First-principles data

According to HSE, KCoIrSe3 (P21/m) has a computed direct band gap of 2.00 eV and a computed E_gap with SO coupling of 1.87 eV.
At the HSE level, Ca2KO6Pu (R3) shows a computed direct band gap of 3.46 eV.
At the HSE level, F6HgK2Na (P21/c) shows a computed direct band gap of 1.39 eV and a computed E_gap with SO coupling of 1.41 eV.
At the HSE level, LiAsF6·3H2O (P63mc) shows a computed direct band gap of 6.27 eV and a computed E_gap with SO coupling of 6.26 eV.